1. hexagonal MoWSe$_{4}$ in P-6m2, No. 187: HSE06+D3(BJ) lowest zone-center optical phonon frequency (negative if imaginary) 34.38 cm⁻¹
2. tetragonal MgIr$_{2}$Ga in P4/mmm, No. 123: DFT (PBEsol) volume per atom 13.9 Å^3/atom
3. tetragonal Nb$_{2}$MoRu in P4/mmm, No. 123: DFT (PBEsol) (remark: without LO-TO splitting) highest phonon wavenumber at q = 0 (without LO–TO splitting) 254 cm⁻¹
4. SrLaPd2Sb2 in P-3m1: r2SCAN meta-GGA (remark: without LO-TO splitting) highest phonon wavenumber at q = 0 (without LO–TO splitting) 191 cm⁻¹
5. monoclinic Al$_{3}$AsTe$_{2}$ in C2/m, No. 12: BEEF-vdW electronic DOS in a window of about ±0.4 eV centered on the Fermi energy 0.272 states/eV per atom
6. Zr3PbO8 in I-42m: DFT (PBEsol) one-third of the trace of the high-frequency dielectric tensor 6.176, direction-averaged n(0) 2.485, optical birefringence (extraordinary minus ordinary) -0.164
7. HfZrMoAu in P4mm: DFT (PBEsol) electronic DOS in a window of about ±0.2 eV centered on the Fermi energy 0.751 states/eV per atom, mean Fermi speed 4.150 10⁵ m/s, Hill-averaged shear modulus G$_{H}$ 48.35 GPa, isotropic Young's modulus in the Voigt–Reuss–Hill (VRH) scheme 131.7 GPa, elastic stiffness c11 244.7 GPa, elastic stiffness c12 129.2 GPa
8. In2CuGa3O6 in C2/m, +3% biaxial strain in the (001) plane: DFT (PBEsol) volume per atom 12.7 Å^3/atom
9. monoclinic W$_{7}$Ag in C2/m, No. 12: SevenNet-0 (machine-learned potential) Hill-averaged shear modulus G$_{H}$ 39.64 GPa, isotropic Young's modulus in the Voigt–Reuss–Hill (VRH) scheme 113.7 GPa, Poisson's ratio (Voigt–Reuss–Hill average) 0.434, polycrystalline longitudinal sound velocity 4.372 km/s, transverse elastic wave velocity in the polycrystal 1.494 km/s, Debye temperature Θ$_{D}$ from the average sound velocity 199.5 K
10. monoclinic SrH$_{2}$CaO$_{2}$BrCl in Cm, No. 8, at the lattice parameters of SrH$_{2}$PbO$_{2}$BrCl: DFT (PBEsol) lowest zone-center optical phonon frequency (negative if imaginary) 48.57 cm⁻¹, one-third of the trace of the high-frequency dielectric tensor 3.088, direction-averaged n(0) 1.757
11. tetragonal Sr$_{2}$RuCuSi$_{2}$ in P-4m2, No. 115: PET-MAD-S 1.6 (machine-learned potential) heat of formation -0.43 eV atom⁻¹
12. orthorhombic Pt$_{2}$RhZn in Pmm2, No. 25: DFT (PBEsol) compression modulus 239 GPa
13. Ca3La2 in R-3m, at 4 GPa: DFT (PBEsol) calculated energy band gap 0.00 eV
14. tetragonal MgCaTe$_{2}$ in P4/mmm, No. 123: PBEsol+D3(BJ) volume per atom 27.4 Å^3/atom
15. orthorhombic CaYZn$_{2}$Ga$_{4}$ in Amm2, No. 38: HSE06 hybrid DFT (remark: doubtful: it includes the strain energy of another functional's geometry) heat of formation -0.44 eV atom⁻¹
16. rhombohedral Cd$_{2}$HgMnS$_{4}$ in R3m, No. 160: r2SCAN meta-GGA (remark: not the ground state) largest on-site spin moment 4.435 Bohr magnetons